We ran PBEsol on HSE06 geometries on an interstitial carbon atom (Cᵢ) in baddeleyite (zirconia) (charge +1, spin 1/2, about C1 symmetry, nucleus: Zr with 7 O at 2.07 to 2.37 Å and 1 C at 2.34 Å, 2.34 Å from the atom with the most spin) (remark: this charge is never the stable one) and found that its quadrupole interaction constant eQV_zz/h for zirconium-91 is 17.7 MHz and its Voronoi atomic spin population ρ is -0.001 electrons.